β-Si3N4 in P63/m, interstitial C, charge -1, spin 1/2, about Cs symmetry, nucleus: N with 3 Si at 1.69 to 1.78 Å, 2.48 Å from the atom with the most spin, mean of 2 alike by r²SCAN on HSE06 geometries (remark: in a test radical the isotropic part was over 25% off the all-electron value) → ¹⁴N Fermi contact hyperfine constant 2.52 MHz, axial part b of the ¹⁴N hyperfine interaction (A∥ = a_iso + 2b) 2.28 MHz